Calculated properties

1. FeNi₃Pt (space group #44): EAM (force field) shear modulus (Hill average) 60.79 GPa, Young's modulus (Hill average) 164.0 GPa, Poisson's ratio (Hill average) 0.349, longitudinal speed of sound in a polycrystal 4.601 km/s, transverse speed of sound in a polycrystal 2.216 km/s, elastic Debye temperature 329.0 K